HISS run on hafnium dioxide (HfO₂) in Pca2₁, O monovacancy (V(O)), at the O site with 4 Hf neighbors (average distance 2.18 Å), spin moment 0 μB in the 0 charge state and 1 μB in the -1 charge state (remark: such barriers missed their lab check, and real ones can be far lower) finished: electron capture barrier from Marcus theory (initial charge state 0) = 0.00 eV